compound  case  method  result
Si(111), with one Cl on each top Si atom, then modified (Cl replaced by F: 2.6 per nm²)  recoil ejection of SiF from the surface, kick along the outward normal to the group SiF as a whole, which has 3 Si-Si bonds to the surface and whose Si lies 2.06 Å below the highest atom, 1.15 nm² cell at 0 K, one trajectory after a recoil of 7.731 eV  r2SCAN molecular dynamics  kinetic energy of the SiF centre-of-mass motion normal to the surface after 9.38 fs 6.81 eV; kinetic energy of the SiF centre-of-mass motion normal to the surface after 19.9 fs 4.70 eV; kinetic energy of the SiF centre-of-mass motion normal to the surface after 33.34 fs 2.69 eV; kinetic energy of the SiF centre-of-mass motion normal to the surface after 49.5 fs 2.04 eV; kinetic energy of the SiF centre-of-mass motion normal to the surface after 67.37 fs 1.65 eV; kinetic energy of the SiF centre-of-mass motion normal to the surface after 86.85 fs 1.32 eV
F- and NH-bearing β-Si3N4(0001) (6.0 and 6.0 per nm² respectively)  recoil ejection of SiF from the surface, kick 50° from the outward normal at a random open azimuth to the group SiF as a whole, which has 3 Si-N bonds to the surface and whose Si lies 1.28 Å below the highest atom, 1.50 nm² cell at 0 K, one trajectory after a recoil of 27.73 eV  r2SCAN molecular dynamics  kinetic energy of the SiF centre-of-mass motion normal to the surface after 7.63 fs 9.59 eV; kinetic energy of the SiF centre-of-mass motion normal to the surface after 16.32 fs 7.01 eV; kinetic energy of the SiF centre-of-mass motion normal to the surface after 26.3 fs 5.22 eV; kinetic energy of the SiF centre-of-mass motion normal to the surface after 38.73 fs 3.27 eV; kinetic energy of the SiF centre-of-mass motion normal to the surface after 53.32 fs 2.47 eV; kinetic energy of the SiF centre-of-mass motion normal to the surface after 70.2 fs 1.84 eV